Compound  Symmetry  System  Method  Length of the most stretched Zn–O bond at 12.5% tensile strain [Å]  Length of the most stretched Zn–O bond at 15% tensile strain [Å]  Length of the most stretched Zn–O bond at 17.5% tensile strain [Å]  Length of the most stretched Zn–O bond at 18.8% tensile strain [Å]  Length of the most stretched Zn–O bond at 20% tensile strain [Å]  Length of the most stretched Zn–O bond at 21.2% tensile strain [Å]
hexagonal zinc monoxide  P6<sub>3</sub>mc  wurtzite, [0001] tension at a fixed hydrostatic pressure of 4 GPa, other stress components relaxed, stress and strain relative to the hydrostatic state  r2SCAN  2.028  2.064  2.111  2.156  2.204  2.277